Simulation summary

r²SCAN+SOC gives the (10-10) surface of BaSr (P-3m1) (11.0 Å film) a work function φ of 2.38 eV.
PET-OMAD-S (machine-learned potential) predicts that WRu2Ga (P4/mmm) has a bulk modulus B of 267 GPa.
hybrid DFT (HSE06) gives vanadium on the Ta site (site 2 of 2) in calciotantite (CaTa<sub>4</sub>O<sub>11</sub>) (1 in 8) a lattice parameter a of 6.251 Å, a cell parameter along the c axis of 12.10 Å, a ⟨d⟩ from the doped site to its 6 NNs of 1.917 Å and a per-atom volume change ΔV/V<sub>0</sub> of -1.072 %.
hybrid DFT (HSE06) predicts that Ca<sub>2</sub>GaGeAs (P2<sub>1</sub>/m, no. 11) has a calculated E<sub>g</sub> of 0.28 eV.